First-principles data

r2SCAN ΔSCF run on am-InGaZnO4, O atom (neighbours Ga at 2.00 Å (which has 4 O), Zn at 2.08 Å (4 O), In at 2.09 Å (4 O), Zn at 2.14 Å (4 O); 3.72 Å from the defect) at interstitial H (charge -1; as H on metal; nearest metals Zn at 1.6 Å, Ga at 1.9 Å, Zn at 2.7 Å, Zn at 3.0 Å and Zn at 3.6 Å) (remark: not checked against measurements; a learned potential made the glass; usually not the lowest form at this charge; without the cell's charged background, about 0.2 eV higher per unit of positive charge) finished: EB(O 1s) − ⟨EB(O 1s, defect-free film)⟩ = 0.38 eV